DFT results

* Cu2ZnSiSe4 (Pmn21), neutral Se vacancy: r2SCAN total magnetic moment difference (cell with one vacancy minus perfect cell) 0.00 μB
* InGaAl2O6 (C2/c): r2SCAN ρ 4.79 g/cm^3, formation energy with respect to competing phases 104 meV/atom, cohesive energy per atom 5.48 eV atom⁻¹
* BaAgInSn2 (I4mm): r²SCAN+rVV10 ρ 7.04 g/cm^3, formation energy with respect to competing phases 6 meV/atom, cohesive energy per atom 3.48 eV atom⁻¹, density of states at the Fermi level 0.36 per eV per atom
* YAlSiO5 (Pbam): r2SCAN atomic volume 10.0 Å^3/atom